Relaxed structures from a DFT study of interstitial H near the interface of SiO2 on Si0.5Ge0.5(001) strained to Si

They can include metastable forms and reference structures, such as a clean host or a free molecule. Learned potentials proposed many of the starting structures, and made any amorphous part.

A periodic cell (Ge44H7O69Si89, charge +1), relaxed in r2SCAN:
209
Lattice="10.8886 0 0 0 10.8886 0 0.5626 0.159 30.5215" pbc="T T T"
O 2.852 8.169 0.136
O 8.367 2.68 0.244
Si 1.278 1.299 0.63
Si 4.376 4.143 0.607
Si 1.683 7.087 0.56
Si 3.93 9.328 0.601
Si 7.271 1.552 0.742
Si 7.453 7.348 0.73
Si 9.073 9.11 0.683
Si 9.431 3.801 0.824
Si 2.829 0.082 1.906
Si 2.779 5.392 1.857
Ge 0.063 8.217 1.879
Ge 5.604 8.248 1.943
Ge 5.712 2.81 2.031
Si 8.297 5.513 1.98
Si 8.264 10.825 2.094
Ge 0.089 2.648 2.161
Si 1.251 9.799 3.175
Ge 4.252 6.708 3.28
Ge 4.217 1.407 3.358
Si 1.526 4.081 3.388
Ge 9.698 6.805 3.423
Ge 9.6 1.276 3.541
Si 7.029 4.153 3.459
Si 6.879 9.557 3.476
H 2.159 8.737 3.931
Si 2.886 2.774 4.787
Ge 0.161 5.392 4.833
Ge 5.584 5.403 4.848
Si 8.296 8.193 4.793
Si 8.319 2.767 4.852
Ge 5.54 10.908 4.856
Si 3.101 7.952 4.965
Ge 0.113 10.844 4.955
Ge 1.568 1.388 6.23
Si 4.199 4.071 6.249
Ge 6.986 6.818 6.232
Ge 6.969 1.393 6.251
Si 9.668 4.062 6.26
Ge 1.536 6.756 6.275
Si 4.213 9.543 6.273
Si 9.607 9.466 6.276
Si 8.31 5.401 7.63
Si 8.296 10.861 7.649
Ge 0.164 2.737 7.672
Ge 5.592 2.764 7.669
Si 2.882 5.387 7.683
Ge 0.147 8.174 7.667
Ge 5.608 8.195 7.671
Si 2.837 10.854 7.65
Ge 4.189 1.354 9.033
Ge 9.653 6.756 9.049
Ge 9.637 1.345 9.074
Si 1.546 4.059 9.083
Si 6.989 4.093 9.07
Ge 4.207 6.802 9.081
Si 1.515 9.526 9.068
Si 6.968 9.55 9.078
Si 8.31 8.163 10.414
Si 2.894 2.732 10.47
Si 8.309 2.752 10.482
Ge 5.612 5.413 10.49
Ge 11.038 5.376 10.473
Si 2.859 8.204 10.47
Ge 11.026 10.843 10.492
Ge 5.559 10.887 10.465
Si 9.604 9.477 11.834
Ge 1.565 1.35 11.875
Ge 6.919 1.403 11.888
Si 4.228 4.067 11.883
Si 9.666 4.06 11.899
Ge 1.545 6.775 11.862
Ge 7.013 6.812 11.886
Si 4.176 9.566 11.872
Ge 10.964 8.111 13.225
Ge 5.592 8.242 13.216
Si 8.222 10.802 13.184
Ge 11.073 2.724 13.281
Si 2.916 5.409 13.269
Si 8.347 5.411 13.302
Si 2.872 10.882 13.338
Ge 5.569 2.792 13.389
Ge 9.605 1.243 14.514
Ge 4.276 6.844 14.639
Si 1.465 9.436 14.568
Si 1.597 4.074 14.667
Si 6.921 9.538 14.685
Ge 4.18 1.391 14.836
Si 7.026 4.146 14.76
Ge 9.648 6.774 14.776
Si 10.941 10.718 15.869
Si 8.381 2.655 15.979
Si 2.809 8.162 15.978
Ge 11.135 5.381 16.108
Ge 5.825 5.71 16.135
Si 8.275 8.236 16.091
Si 3.031 2.992 16.229
Ge 5.623 10.884 16.191
O 1.091 0.897 16.553
Si 10.088 3.601 17.26
Si 7.323 1.162 17.435
Si 4.242 4.596 17.371
Si 1.839 6.577 17.408
Si 3.98 9.6 17.368
Si 9.451 9.751 17.384
Si 0.815 1.992 17.72
O 2.309 2.646 17.716
Ge 6.955 7.185 17.784
O 3.076 5.628 17.917
O 8.419 10.924 17.922
H 3.059 10.554 18.047
O 5.027 3.964 18.647
H 9.66 3.992 18.614
O 6.821 2.004 18.738
O 1.126 7.208 18.726
O 10.01 8.957 18.705
Si 5.347 8.557 18.897
O 11.231 1.171 19.029
Si 6.339 3.402 19.399
O 7.561 4.477 19.42
O 9.613 6.409 19.47
Si 10.653 7.666 19.46
Si 8.03 6.027 19.658
O 5.945 9.855 19.729
O 4.77 7.526 20.042
Si 10.946 1.227 20.619
O 5.876 3.112 20.902
O 9.355 1.175 20.98
O 11.059 8.134 20.952
O 0.695 2.608 21.13
O 7.756 6.337 21.24
Si 5.655 10.414 21.23
O 4.665 0.797 21.294
O 0.726 10.776 21.256
O 3.279 2.985 21.504
Si 4.575 7.674 21.65
Si 4.731 2.351 21.746
O 7.059 10.896 21.84
O 1.601 4.976 21.883
Si 10.954 9.441 21.901
Si 1.795 3.356 22.04
O 3.047 7.281 21.999
Si 8.614 0.261 22.109
O 4.951 9.202 22.055
O 9.375 9.721 22.154
O 5.53 6.673 22.475
Si 7.028 6.115 22.678
Si 2.339 6.076 22.812
O 7.01 4.556 23.138
O 5.216 2.538 23.284
O 0.806 9.163 23.302
O 8.751 0.993 23.537
O 1.519 2.829 23.541
O 3.485 5.245 23.601
O 1.353 6.682 23.934
O 7.716 6.974 23.868
Si 6.221 3.513 24.105
H 1.984 3.229 24.283
Si 0.679 8.05 24.461
O 10.034 7.734 24.766
Si 8.102 1.22 24.988
O 7.219 2.575 24.962
Si 3.934 5.131 25.137
O 5.362 4.388 25.167
Si 8.591 7.22 25.203
O 7.201 10.808 25.401
O 2.768 4.212 25.803
O 4.041 6.588 25.817
O 1.369 8.591 25.804
O 9.328 1.435 26.023
O 8.716 5.815 26.022
O 7.968 8.37 26.172
O 5.448 8.841 26.196
H 2.817 10.603 26.344
Si 6.896 9.562 26.396
O 0.775 2.686 26.633
Si 4.556 7.674 26.901
Si 2.155 9.435 26.931
Si 10.174 2.242 27.125
Si 2.05 3.563 27.09
O 9.384 3.619 27.489
Si 8.979 5.193 27.489
O 3.275 8.419 27.563
O 3.134 2.616 27.827
O 5.3 4.161 27.92
O 6.938 10.185 27.904
O 5.428 6.847 28.005
O 1.634 4.768 28.078
O 1.112 9.953 28.067
O 5.395 1.46 28.249
O 10.193 6.044 28.188
O 7.619 5.351 28.349
O 10.379 1.208 28.368
Si 4.579 2.828 28.508
Si 6.031 5.459 28.583
Si 6.181 0.238 28.972
Si 0.594 5.537 29.033
Si 11.022 10.773 29.052
O 9.886 9.765 29.645
O 1.424 6.728 29.757
H 7.699 7.265 29.829
O 5.128 10.206 29.802
O 7.258 0.921 29.962
H 2.333 2.362 30.115
O 4.416 3.124 30.103
O 10.924 4.492 30.125
O 5.74 5.395 30.191
O 0.931 0.325 30.395

A periodic cell (Ge44H7O69Si89, charge +1), relaxed in r2SCAN:
209
Lattice="10.8886 0 0 0 10.8886 0 0.5626 0.159 30.5215" pbc="T T T"
O 8.397 2.675 0.235
O 2.846 8.201 0.155
Si 1.287 1.375 0.59
Si 4.395 4.142 0.601
Si 1.701 7.082 0.568
Si 3.982 9.313 0.576
Si 7.297 1.555 0.742
Si 7.483 7.353 0.74
Si 9.109 9.118 0.725
Si 9.447 3.796 0.841
Si 3.023 0.27 1.733
Si 2.795 5.387 1.848
Ge 0.096 8.196 1.912
Ge 5.612 8.223 1.95
Ge 5.762 2.849 2.023
Si 8.303 5.51 1.989
Si 8.264 10.826 2.11
Ge 0.091 2.629 2.191
H 2.101 10.515 2.86
Ge 4.197 6.746 3.295
Ge 4.286 1.468 3.369
Si 1.523 4.091 3.386
Ge 9.692 6.787 3.447
Si 7.033 4.183 3.483
Si 6.87 9.555 3.481
Ge 9.605 1.251 3.559
Si 1.257 9.332 3.617
Si 2.875 2.78 4.784
Ge 5.546 5.432 4.84
Si 2.893 8.13 4.779
Si 8.283 8.192 4.805
Si 8.316 2.763 4.859
Ge 0.16 5.387 4.857
Ge 5.526 10.895 4.869
Ge 10.957 10.815 5.01
Ge 1.555 1.379 6.23
Si 4.181 4.084 6.248
Ge 1.541 6.797 6.244
Ge 6.959 6.821 6.235
Si 4.144 9.52 6.23
Ge 6.949 1.399 6.255
Si 9.655 4.06 6.268
Si 9.55 9.465 6.33
Si 8.291 5.404 7.629
Ge 5.564 8.213 7.643
Si 2.829 10.851 7.645
Ge 0.153 2.736 7.673
Ge 5.57 2.773 7.668
Si 2.859 5.414 7.665
Ge 11.018 8.164 7.668
Si 8.251 10.871 7.68
Ge 4.172 1.356 9.03
Ge 9.625 1.347 9.079
Si 1.535 4.073 9.071
Si 6.973 4.095 9.07
Ge 4.194 6.808 9.073
Ge 9.633 6.755 9.053
Si 1.497 9.528 9.063
Si 6.921 9.546 9.081
Si 8.285 8.167 10.409
Si 2.877 2.741 10.462
Si 8.296 2.756 10.482
Ge 5.595 5.418 10.485
Ge 11.022 5.375 10.471
Si 2.843 8.207 10.464
Ge 11.013 10.842 10.493
Ge 5.533 10.891 10.473
Si 9.585 9.477 11.83
Ge 1.551 1.356 11.87
Ge 6.906 1.404 11.886
Si 4.214 4.07 11.879
Si 9.652 4.061 11.9
Ge 1.531 6.777 11.856
Ge 6.997 6.813 11.885
Si 4.154 9.568 11.876
Ge 10.95 8.112 13.22
Ge 5.577 8.244 13.215
Si 8.208 10.803 13.183
Ge 11.059 2.725 13.281
Si 2.903 5.412 13.265
Si 8.333 5.414 13.301
Si 2.853 10.886 13.339
Ge 5.556 2.795 13.386
Ge 9.592 1.243 14.514
Ge 4.263 6.845 14.637
Si 1.45 9.437 14.566
Si 1.586 4.076 14.664
Si 6.908 9.539 14.684
Ge 4.168 1.392 14.834
Si 7.014 4.147 14.758
Ge 9.637 6.775 14.773
Si 10.93 10.719 15.869
Si 8.37 2.656 15.979
Si 2.799 8.165 15.976
Ge 11.124 5.382 16.106
Ge 5.815 5.712 16.133
Si 8.268 8.239 16.087
Si 3.023 2.996 16.224
Ge 5.61 10.884 16.191
O 1.084 0.896 16.549
Si 10.079 3.6 17.259
Si 7.311 1.162 17.434
Si 4.233 4.598 17.369
Si 1.829 6.578 17.404
Si 3.971 9.597 17.373
Si 9.441 9.753 17.385
Si 0.809 1.992 17.715
O 2.302 2.648 17.712
Ge 6.951 7.184 17.779
O 3.067 5.63 17.916
O 8.409 10.925 17.922
H 3.052 10.55 18.056
O 5.016 3.965 18.647
H 9.654 3.987 18.615
O 6.808 2.003 18.738
O 1.119 7.212 18.722
O 9.998 8.958 18.707
Si 5.347 8.554 18.897
O 11.234 1.171 19.028
Si 6.329 3.402 19.396
O 7.553 4.476 19.414
O 9.608 6.406 19.463
Si 10.645 7.665 19.456
Si 8.025 6.024 19.651
O 5.949 9.85 19.73
O 4.781 7.519 20.046
Si 10.949 1.22 20.616
O 5.869 3.115 20.902
O 9.357 1.164 20.971
O 11.052 8.127 20.95
O 0.695 2.598 21.14
O 7.758 6.329 21.237
Si 5.662 10.408 21.232
O 4.672 0.791 21.296
O 0.729 10.768 21.25
O 3.279 2.969 21.522
Si 4.585 7.668 21.653
Si 4.736 2.344 21.752
O 7.065 10.889 21.847
O 1.607 4.967 21.883
Si 10.958 9.434 21.899
Si 1.794 3.346 22.048
O 3.058 7.27 21.999
Si 8.62 0.258 22.108
O 4.957 9.197 22.058
O 9.381 9.719 22.165
O 5.54 6.671 22.485
Si 7.038 6.106 22.677
Si 2.349 6.064 22.81
O 7.018 4.548 23.138
O 5.232 2.525 23.287
O 0.819 9.153 23.295
O 8.767 1.005 23.529
O 1.511 2.831 23.553
O 3.495 5.231 23.6
O 1.367 6.671 23.934
O 7.737 6.958 23.867
Si 6.232 3.503 24.107
H 1.978 3.234 24.291
Si 0.697 8.042 24.455
O 10.053 7.726 24.768
Si 8.125 1.221 24.984
O 7.234 2.572 24.969
Si 3.949 5.13 25.134
O 5.37 4.377 25.169
Si 8.611 7.206 25.2
O 7.232 10.801 25.388
O 2.778 4.23 25.819
O 4.071 6.594 25.8
O 1.393 8.584 25.794
O 9.353 1.435 26.019
O 8.74 5.803 26.024
O 7.987 8.355 26.168
O 5.471 8.851 26.201
H 2.835 10.598 26.345
Si 6.927 9.559 26.388
O 0.798 2.687 26.647
Si 4.581 7.675 26.891
Si 2.174 9.425 26.925
Si 10.195 2.236 27.129
Si 2.073 3.565 27.104
O 9.402 3.608 27.5
Si 9.002 5.184 27.493
O 3.296 8.411 27.557
O 3.163 2.611 27.823
O 5.328 4.154 27.917
O 6.993 10.19 27.892
O 5.452 6.843 27.992
O 1.662 4.755 28.113
O 1.125 9.935 28.058
O 5.424 1.45 28.236
O 10.219 6.032 28.191
O 10.4 1.195 28.369
O 7.642 5.351 28.353
Si 4.611 2.82 28.501
Si 6.053 5.458 28.576
Si 6.22 0.233 28.955
Si 0.615 5.54 29.049
Si 11.062 10.769 29.056
O 9.941 9.772 29.69
O 1.437 6.748 29.758
H 7.739 7.277 29.835
O 5.167 10.179 29.765
O 7.273 0.922 29.966
H 2.256 2.503 30.093
O 4.454 3.103 30.102
O 10.948 4.511 30.159
O 5.746 5.399 30.181
O 1.017 0.341 30.366

A periodic cell (Ge44H7O69Si89, charge +1), relaxed in r2SCAN:
209
Lattice="10.8886 0 0 0 10.8886 0 0.5626 0.159 30.5215" pbc="T T T"
O 8.38 2.659 0.233
O 2.832 8.188 0.161
Si 1.733 7.03 0.529
Si 4.389 4.117 0.605
Si 9.003 9.075 0.623
Si 3.938 9.327 0.632
Si 1.266 1.216 0.673
Si 7.294 1.524 0.741
Si 7.401 7.31 0.71
Si 9.437 3.782 0.823
Ge 10.802 7.974 1.738
Si 2.813 5.374 1.862
Si 2.846 0.054 1.965
Ge 5.728 2.786 2.022
Si 8.268 5.481 1.971
Ge 5.592 8.225 1.956
Si 8.29 10.793 2.095
Ge 0.102 2.638 2.155
H 0.553 9.231 2.607
Ge 4.205 6.743 3.305
Ge 4.237 1.417 3.37
Si 1.527 4.08 3.384
Ge 9.634 1.249 3.536
Si 7.009 4.14 3.466
Ge 9.64 6.752 3.463
Si 6.873 9.555 3.472
Si 1.691 9.748 3.612
Si 8.323 2.747 4.841
Si 2.889 2.785 4.793
Ge 0.168 5.386 4.848
Ge 5.563 5.426 4.837
Si 2.902 8.129 4.781
Si 8.287 8.212 4.806
Ge 5.535 10.901 4.87
Ge 0.141 10.868 4.998
Si 4.196 4.092 6.249
Ge 1.542 6.81 6.235
Ge 6.971 6.827 6.232
Si 4.166 9.519 6.234
Ge 1.569 1.431 6.271
Ge 6.965 1.396 6.252
Si 9.656 4.059 6.255
Si 9.613 9.481 6.289
Si 8.3 5.407 7.622
Si 2.845 10.86 7.644
Ge 0.152 2.769 7.695
Ge 5.585 2.775 7.665
Si 2.869 5.427 7.654
Ge 0.143 8.172 7.667
Ge 5.58 8.215 7.651
Si 8.29 10.872 7.653
Ge 4.188 1.361 9.031
Ge 9.645 6.76 9.045
Ge 9.634 1.352 9.079
Si 1.55 4.097 9.077
Si 6.984 4.1 9.067
Ge 4.202 6.813 9.073
Si 1.512 9.536 9.061
Si 6.953 9.555 9.066
Si 8.3 8.172 10.405
Si 2.89 2.749 10.458
Si 8.305 2.761 10.482
Ge 5.605 5.423 10.482
Ge 11.035 5.393 10.476
Si 2.856 8.215 10.465
Ge 11.026 10.85 10.491
Ge 5.558 10.897 10.463
Si 9.597 9.484 11.828
Ge 1.564 1.365 11.868
Ge 6.916 1.412 11.889
Si 4.224 4.076 11.879
Si 9.664 4.069 11.897
Ge 1.542 6.79 11.863
Ge 7.007 6.82 11.881
Si 4.173 9.576 11.869
Ge 10.959 8.124 13.224
Ge 5.588 8.25 13.213
Si 8.22 10.81 13.182
Ge 11.071 2.732 13.278
Si 2.913 5.419 13.266
Si 8.343 5.421 13.298
Si 2.869 10.894 13.333
Ge 5.563 2.801 13.387
Ge 9.604 1.25 14.512
Ge 4.274 6.852 14.636
Si 1.463 9.448 14.565
Si 1.595 4.081 14.665
Si 6.918 9.545 14.683
Ge 4.176 1.399 14.836
Si 7.024 4.154 14.756
Ge 9.645 6.782 14.773
Si 10.939 10.725 15.869
Si 8.379 2.662 15.976
Si 2.808 8.171 15.974
Ge 11.132 5.388 16.104
Ge 5.823 5.716 16.133
Si 8.273 8.243 16.089
Si 3.027 2.999 16.23
Ge 5.62 10.889 16.19
O 1.088 0.902 16.559
Si 10.085 3.609 17.257
Si 7.32 1.168 17.432
Si 4.24 4.604 17.369
Si 1.837 6.585 17.402
Si 3.98 9.603 17.37
Si 9.448 9.757 17.383
Si 0.81 1.999 17.722
O 2.304 2.653 17.718
Ge 6.955 7.189 17.782
O 3.075 5.638 17.914
O 8.417 10.931 17.921
H 3.06 10.557 18.051
O 5.024 3.973 18.647
H 9.658 4 18.611
O 6.818 2.01 18.735
O 1.125 7.216 18.721
O 10.007 8.964 18.706
Si 5.349 8.56 18.9
O 11.223 1.179 19.033
Si 6.337 3.409 19.396
O 7.56 4.482 19.417
O 9.614 6.415 19.469
Si 10.653 7.672 19.456
Si 8.031 6.031 19.655
O 5.948 9.857 19.733
O 4.779 7.527 20.049
Si 10.945 1.233 20.623
O 5.876 3.118 20.901
O 11.066 8.137 20.949
O 9.357 1.182 20.997
O 0.697 2.615 21.13
O 7.759 6.336 21.239
Si 5.658 10.417 21.233
O 4.667 0.8 21.294
O 0.727 10.781 21.258
O 3.281 2.989 21.509
Si 4.734 2.354 21.746
Si 4.585 7.675 21.656
O 7.06 10.901 21.848
O 1.602 4.981 21.893
Si 10.957 9.442 21.899
Si 1.796 3.359 22.042
O 3.057 7.28 22.007
Si 8.617 0.258 22.117
O 4.956 9.205 22.06
O 9.376 9.717 22.149
O 5.54 6.677 22.486
Si 7.039 6.114 22.679
Si 2.346 6.078 22.82
O 7.021 4.554 23.141
O 5.224 2.538 23.283
O 0.807 9.165 23.302
O 1.517 2.826 23.541
O 8.757 0.969 23.556
O 3.492 5.24 23.603
O 1.368 6.69 23.947
O 7.739 6.969 23.866
Si 6.232 3.508 24.105
H 1.99 3.217 24.282
Si 0.691 8.059 24.469
O 10.049 7.739 24.787
Si 8.098 1.202 25.001
O 7.226 2.566 24.964
Si 3.939 5.112 25.137
O 5.373 4.384 25.167
Si 8.604 7.214 25.206
O 7.188 10.797 25.415
O 2.779 4.176 25.792
O 4.028 6.564 25.833
O 1.384 8.613 25.807
O 8.732 5.805 26.019
O 9.316 1.405 26.051
O 7.968 8.357 26.176
O 5.445 8.815 26.193
Si 6.888 9.542 26.403
H 2.839 10.606 26.39
O 0.785 2.641 26.609
Si 4.556 7.652 26.906
Si 2.169 9.431 26.954
Si 10.186 2.219 27.128
Si 2.055 3.521 27.072
O 9.414 3.607 27.486
Si 8.992 5.177 27.483
O 3.281 8.4 27.576
O 3.137 2.583 27.82
O 5.297 4.14 27.915
O 6.919 10.153 27.916
O 5.434 6.825 28.006
O 1.623 4.722 28.056
O 1.128 9.937 28.099
O 10.2 6.032 28.191
O 5.406 1.447 28.259
O 7.625 5.321 28.335
O 10.409 1.203 28.385
Si 4.577 2.809 28.508
Si 6.037 5.433 28.575
Si 6.179 0.219 28.984
Si 0.606 5.508 29.018
Si 11.016 10.75 29.069
O 9.844 9.744 29.598
O 1.474 6.691 29.72
H 7.635 7.231 29.812
O 5.112 10.211 29.824
O 7.272 0.888 29.967
H 2.379 2.2 30.121
O 4.399 3.115 30.099
O 10.935 4.49 30.135
O 5.754 5.365 30.185
O 0.876 0.256 30.458

A periodic cell (Ge44H7O69Si89, net moment 1 μB), relaxed in r2SCAN:
209
Lattice="10.8886 0 0 0 10.8886 0 0.5626 0.159 30.5215" pbc="T T T"
O 8.382 2.653 0.245
Si 1.723 7.086 0.535
Si 4.414 4.102 0.61
Si 3.925 9.272 0.579
Si 1.346 1.218 0.738
Si 7.578 7.325 0.732
Si 9.19 9.098 0.749
Si 7.288 1.526 0.755
Si 9.457 3.76 0.836
Si 2.777 5.336 1.799
Ge 5.686 8.225 1.856
Si 8.336 5.478 2.003
Ge 0.195 8.231 1.972
Si 2.816 10.814 2.022
Ge 5.733 2.782 2.055
Si 8.289 10.808 2.113
Ge 0.105 2.61 2.184
H 3.047 8.064 2.365
Ge 4.04 6.924 3.125
Ge 4.213 1.371 3.35
Si 1.53 4.076 3.385
Ge 9.731 6.797 3.422
Si 6.991 4.19 3.467
Si 1.488 9.548 3.48
Si 6.877 9.536 3.466
Ge 9.587 1.282 3.568
Si 2.887 2.761 4.783
Ge 5.516 5.484 4.818
Si 8.308 8.189 4.789
Si 8.286 2.789 4.869
Ge 0.177 5.397 4.853
Si 2.839 8.191 4.859
Ge 0.118 10.827 4.943
Ge 5.526 10.88 4.862
Ge 1.54 1.391 6.228
Ge 6.947 1.387 6.247
Si 4.187 4.096 6.227
Ge 6.966 6.826 6.219
Si 9.658 4.075 6.258
Ge 1.545 6.795 6.27
Si 4.167 9.522 6.264
Si 9.595 9.49 6.279
Si 8.295 5.412 7.628
Si 2.829 10.869 7.647
Ge 0.153 2.749 7.674
Ge 5.574 2.775 7.657
Si 2.865 5.404 7.67
Ge 5.589 8.214 7.658
Ge 11.012 8.175 7.665
Si 8.276 10.867 7.656
Ge 4.169 1.373 9.031
Ge 9.627 1.352 9.07
Si 1.536 4.078 9.077
Si 6.976 4.096 9.061
Ge 4.201 6.808 9.069
Ge 9.63 6.771 9.053
Si 1.501 9.532 9.056
Si 6.945 9.555 9.076
Si 8.29 8.175 10.42
Si 2.877 2.748 10.471
Si 8.298 2.757 10.479
Ge 5.598 5.419 10.483
Ge 11.024 5.388 10.469
Si 2.848 8.211 10.46
Ge 11.016 10.847 10.489
Ge 5.54 10.899 10.461
Si 9.592 9.485 11.834
Ge 1.553 1.356 11.871
Ge 6.906 1.407 11.885
Si 4.216 4.076 11.883
Si 9.654 4.068 11.894
Ge 1.535 6.783 11.857
Ge 6.997 6.816 11.885
Si 4.16 9.574 11.868
Ge 10.955 8.118 13.223
Ge 5.577 8.248 13.213
Si 8.212 10.809 13.186
Ge 11.061 2.729 13.278
Si 2.904 5.417 13.269
Si 8.335 5.417 13.3
Si 2.858 10.888 13.338
Ge 5.556 2.797 13.387
Ge 9.596 1.249 14.516
Ge 4.262 6.853 14.638
Si 1.453 9.442 14.569
Si 1.586 4.077 14.665
Si 6.909 9.541 14.684
Ge 4.168 1.395 14.835
Si 7.015 4.149 14.757
Ge 9.638 6.779 14.772
Si 10.929 10.721 15.872
Si 8.37 2.659 15.981
Si 2.798 8.169 15.981
Ge 11.124 5.385 16.106
Ge 5.813 5.713 16.131
Si 8.263 8.238 16.091
Si 3.019 2.995 16.228
Ge 5.612 10.887 16.191
O 1.08 0.891 16.571
Si 10.077 3.606 17.26
Si 7.313 1.163 17.435
Si 4.231 4.6 17.367
Si 1.829 6.579 17.405
Si 3.973 9.602 17.372
Si 9.438 9.751 17.383
Si 0.803 1.998 17.724
O 2.297 2.651 17.72
Ge 6.946 7.18 17.784
O 3.067 5.632 17.919
O 8.411 10.927 17.927
H 3.059 10.553 18.065
O 5.016 3.968 18.646
H 9.651 3.994 18.616
O 6.809 2.003 18.741
O 1.116 7.207 18.726
O 9.998 8.957 18.709
Si 5.338 8.549 18.896
O 11.222 1.185 19.043
Si 6.324 3.401 19.398
O 7.548 4.474 19.43
O 9.602 6.407 19.471
Si 10.642 7.663 19.456
Si 8.019 6.025 19.662
O 5.944 9.839 19.737
O 4.753 7.52 20.041
Si 10.935 1.222 20.63
O 5.855 3.105 20.9
O 9.345 1.164 20.991
O 11.052 8.124 20.95
O 0.682 2.595 21.163
O 7.757 6.329 21.25
Si 5.652 10.396 21.237
O 4.661 0.779 21.297
O 0.717 10.766 21.256
O 3.268 2.957 21.531
Si 4.567 7.657 21.65
Si 4.727 2.333 21.754
O 1.599 4.96 21.894
Si 10.948 9.429 21.901
O 7.052 10.882 21.852
O 3.041 7.264 22.008
Si 8.608 0.246 22.119
Si 1.787 3.341 22.067
O 4.949 9.183 22.062
O 9.368 9.706 22.154
O 5.519 6.645 22.464
Si 7.021 6.099 22.682
Si 2.335 6.061 22.826
O 7.011 4.538 23.137
O 5.231 2.511 23.285
O 0.804 9.151 23.298
O 8.751 0.972 23.548
O 1.51 2.826 23.571
O 3.477 5.227 23.615
O 1.342 6.669 23.938
O 7.687 6.962 23.88
Si 6.228 3.492 24.109
H 1.967 3.229 24.316
Si 0.664 8.038 24.46
O 10.013 7.724 24.733
Si 8.114 1.204 25.006
O 7.23 2.56 24.966
O 5.361 4.365 25.162
Si 3.936 5.112 25.151
Si 8.582 7.204 25.206
O 7.216 10.794 25.427
O 2.771 4.199 25.823
O 4.057 6.573 25.815
O 1.341 8.576 25.805
O 9.352 1.424 26.021
O 8.725 5.795 26.009
O 7.975 8.352 26.185
O 5.457 8.828 26.194
H 2.812 10.58 26.296
Si 6.902 9.546 26.423
O 0.782 2.684 26.664
Si 4.561 7.665 26.902
Si 2.15 9.428 26.916
Si 10.179 2.229 27.144
Si 2.06 3.558 27.125
O 9.371 3.599 27.484
Si 8.981 5.176 27.484
O 3.269 8.409 27.533
O 3.144 2.605 27.85
O 5.292 4.168 27.898
O 6.934 10.155 27.931
O 5.428 6.845 28.01
O 1.119 9.968 28.043
O 1.653 4.77 28.103
O 5.436 1.457 28.189
O 10.2 6.021 28.169
O 7.616 5.347 28.327
O 10.371 1.19 28.38
Si 4.612 2.813 28.492
Si 6.03 5.452 28.585
Si 6.168 0.235 28.98
Si 0.591 5.537 29.048
Si 11.057 10.774 29.07
O 9.955 9.754 29.696
O 1.38 6.752 29.761
H 7.845 7.242 29.824
O 5.069 10.256 29.795
O 7.245 0.918 29.97
O 4.506 3.077 30.087
O 10.917 4.474 30.119
O 5.759 5.374 30.189
H 2.515 2.308 30.31
O 1.004 0.347 30.367
O 3.437 8.296 30.491
